First-principles data

F on O's site next to Y on Zr's site in monoclinic ZrO2 (P21/c) (charge -1, spin 1/2, on the O site with 3 Zr at a mean 2.09 Å, about C1 symmetry, nucleus: Zr with 7 O at 2.06 to 2.25 Å, 3.4 Å from the atom with the most spin) was studied in r2SCAN on HSE06 geometries (remark: not checked against measurements), where its quadrupole coupling eQVzz/h of ⁹¹Zr equals -26.6 MHz.